CaZnGa2Al [F222, no. 22] by DFT-LDA → volume 18 Å³ per atom